Calculated properties

Formula  Case  Method  Remark  ¹⁷O quadrupolar coupling constant C_Q [MHz]
low-density a-InGaZnO<sub>4</sub> (ρ = 5.24 g/cm³)  O atom (bonded to 2 In, 1 Ga and 1 Zn; 3.66 Å from the defect) at an O vacancy (charge +2; the missing O was bonded to 2 In and 1 Ga; nearest metals In at 2.4 Å, Ga at 2.5 Å, In at 2.6 Å, Ga at 3.2 Å and In at 3.4 Å)  LAK on r²SCAN geometries  such values missed their lab check; a learned potential made the glass  -3.87